Computed values

Rb2ZrCl4Br2 (I4/mmm) was studied in GGA-PBEsol (remark: doubtful), where its mean electron effective mass equals 1.52 m_e.

zinc tantalate (C2/m) was studied in MS-B86bl, where its mean electron effective mass equals 0.91 m_e.

Ba2SnS3 (P-3m1) was studied in GGA-PBEsol, where its mean electron effective mass equals 0.35 m_e.

Sc6AlN7 (R-3) was studied in EV93, where its mean electron effective mass equals 0.27 m_e.

Mg2Cd3ZnSe6 (C222) was studied in GLLB-SC, where its mean electron effective mass equals 0.16 m_e.

Within GGA-PBEsol, K2CdSnS4 (C2) is found to have a mean electron effective mass of 0.34 m_e.

Sr2Ge (Fm-3m) was studied in LDA (remark: doubtful: the gap is so narrow that the bands may be inverted), where its mean electron effective mass equals 0.57 m_e.

Within rMGGAC, CsSr2O6I (R-3) is found to have a mean electron effective mass of 0.60 m_e.

Within LDA (VWN), Pb2SnI6 (C2/m) is found to have a mean electron effective mass of 0.31 m_e.

Within N12, CaZrGe2O7 (C2) is found to have a mean electron effective mass of 0.57 m_e.

Rb3CuI2 (Immm) was studied in HSE03 (remark: doubtful), where its mean electron effective mass equals 0.70 m_e.

Within HSE, LuAuOSe (Cmme) is found to have a mean electron effective mass of 0.80 m_e.

ordered Zn0.5Hg0.5Sn0.5Ge0.5P2 (I-4) was studied in PBEsol+D3(BJ), where its mean electron effective mass equals 0.06 m_e.

Hf2PtSSe5 (P3m1) was studied in GGA-PBEsol (remark: doubtful: the gap is so narrow that the bands may be inverted), where its mean electron effective mass equals 0.46 m_e.

ordered MgSe0.8Te0.2 (R3m) was studied in HSE, where its mean electron effective mass equals 0.21 m_e.

Within HISS+SOC, CsK2BiF6 (R3) is found to have a mean electron effective mass of 1.88 m_e.

NaCdClBr2 (P21/m) was studied in r²SCAN, where its mean electron effective mass equals 0.38 m_e.

Within r²SCAN, CaCuTeF (P4/nmm) (remark: doubtful) is found to have a mean electron effective mass of 1.74 m_e.

ordered Mg0.2Zn0.8Te0.4Se0.6 (P1) was studied in LDA, where its mean electron effective mass equals 0.09 m_e.

Within GLLB-SC, ordered Hf0.5Ti0.5SiS4 (I-4m2) is found to have a mean electron effective mass of 2.15 m_e.

AlB3P2As2 (Cmm2) was studied in r2SCAN-L, where its mean electron effective mass equals 0.48 m_e.

Within LDA, Al2GeS (I-42d) is found to have a mean electron effective mass of 0.30 m_e.

Within r2SCAN+rVV10, Ge2Y2S5 (P-3m1) is found to have a mean electron effective mass of 0.34 m_e.

Within r2SCAN+D3(BJ)-ATM, AgZnAsSe4 (I-4) (remark: doubtful) is found to have a mean electron effective mass of 0.17 m_e.

Within r²SCAN, Sr2AlO3H (I4mm) is found to have a mean electron effective mass of 1.50 m_e.

MgCuGaSe3 (Cm) was studied in r²SCAN, where its mean electron effective mass equals 0.13 m_e.

Within r2SCAN+D3(BJ)-ATM, LiVSe3 (Cm) is found to have a mean electron effective mass of 1.49 m_e.

BaSrZnTeO6 (Cm) was studied in SG4, where its mean electron effective mass equals 0.26 m_e.

RbKSe (P4/nmm) was studied in r²SCAN, where its mean electron effective mass equals 0.30 m_e.

Within GGA-PBEsol, Ba2La2O2Se3 (C2/m) is found to have a mean electron effective mass of 0.62 m_e.

ordered Mg0.5Zn0.5NaF3 (Fm-3m) was studied in HSE, where its mean electron effective mass equals 0.54 m_e.

AgBiSeF2 (Cmcm) was studied in r²SCAN (remark: doubtful: two programs disagree under PBEsol), where its mean electron effective mass equals 0.50 m_e.